| compound | case | method | remark | result |
|---|---|---|---|---|
| gas-phase dissociation Sc(tBu)Cl2 → Sc(tBu)Cl + Cl | - | CCSD(T)//ωB97X-D3(BJ) | not checked against measurements | bond dissociation energy at 0 K 5.44 eV |
| bare Cu(111) | surface Cu atom (bonded to 9 Cu, and to C of the adsorbate; 0.2 Å above the adsorbate-free surface's top heavy atom; one of 4 alike) beside intact adsorbed Co2(CO)8, coverage 1.14 per nm² | RPBE ΔSCF on r2SCAN+rVV10 geometries | its lab check passed, but had no case like this; at best metastable, as a reacted form is lower | Cu 2p3/2 BE (vs. E_F, one-point calibration to experiment) 933.15 eV; binding energy offset of the copper 2p3/2 photoemission peak from the substrate's own peak 0.34 eV |